Simulation summary

| crystal | system | method | remark | resistivity added by grain-boundary scattering (10 nm wide trench) [μΩ cm] | resistivity added by grain-boundary scattering (20 nm wide trench) [μΩ cm] |
|---|---|---|---|---|---|
| a polycrystalline CsCl-type RhAl interconnect line with no liner | trench twice as deep as wide, 295 K, diffuse walls, grains as long as the conductor is wide | r2SCAN + a Boltzmann-Landauer line model | not checked against measurements; some of the line model's inputs missed their lab checks; the grain boundaries' resistance may not be converged | 41.7 | 20.8 |
| polycrystalline bcc Mo interconnect line with no liner | trench depth = 2 × width, 295 K, diffuse wall scattering, grains as long as the line is wide | r2SCAN + a Boltzmann-Landauer line model | not checked against measurements; some of the line model's inputs missed their lab checks; the grain boundaries' resistance may not be converged | 9.31 | 4.66 |
| polycrystalline fcc Ag interconnect line with no liner | trench depth = 2 × width, 295 K, diffuse wall scattering, grains as long as the line is wide | r2SCAN + a Boltzmann-Landauer line model | not checked against measurements; some of the line model's inputs missed their lab checks; the grain boundaries' resistance may not be converged; the grain boundaries' resistance may depend on the cell | 1.76 | 0.881 |
| polycrystalline θ-CuAl2 interconnect line with no liner | trench depth = 2 × width, 295 K, diffuse wall scattering, grains as long as the line is wide | r2SCAN + a Boltzmann-Landauer line model | not checked against measurements; some of the line model's inputs missed their lab checks; the grain boundaries' resistance may not be converged | 9.03 | 4.52 |